| formula | symmetry | system | functional | remark | result |
|---|---|---|---|---|---|
| Ba1 S4 Y2 | Pnma | negative charge carriers (e⁻) | r2SCAN with spin–orbit coupling | - | thermoelectric power at 900 K and a carrier density of 1e+18 cm⁻³ -572 μV K⁻¹; thermoelectric power at 900 K and a carrier density of 1e+19 cm⁻³ -375 μV K⁻¹; thermoelectric power at 900 K and a carrier density of 1e+20 cm⁻³ -186 μV K⁻¹; thermoelectric power at 900 K and a carrier density of 1e+21 cm⁻³ -56 μV K⁻¹ |
| Ge1 Rh1 S1 | P21 | - | r²SCAN | signs depend on the cell's orientation | piezoelectric tensor component e14 -0.01 C/m²; piezoelectric tensor component e16 -0.08 C/m²; piezoelectric tensor component e21 -0.06 C/m²; piezoelectric tensor component e22 -0.20 C/m²; piezoelectric tensor component e23 -0.01 C/m²; piezoelectric tensor component e25 0.15 C/m² |